First-principles data

Compound; Case; Theory; Mean Bader charge of Cr [e]; Mean Bader charge of Hf [e]; Mean Bader charge of O [e]
polar Pca2₁ HfO2 containing Cr on 6.25% of cation sites together with compensating O-site vacancies on 1.56% of O sites; fully relaxed, single Hf30Cr2O63 SQS; r²SCAN+rVV10; 1.87; 2.73; -1.36